Simulation summary

With DFT-PBEsol, we obtain for monoclinic Pt2Ni2GeSi3 in Pm, monoclinic (uniaxial [100] strain of +2%) a longest distance from Pt to its first shell of neighbours of 2.880 Å and a mean transverse strain of -0.709 %.